Computed values

OFR2 run on LuIrCoIn (F-43m, no. 216) finished: formation energy = -0.40 eV per atom
AM05 run on SrHfNb2O8 (C2/m) (remark: doubtful: it includes the strain energy of another functional's geometry) finished: formation energy = -2.89 eV per atom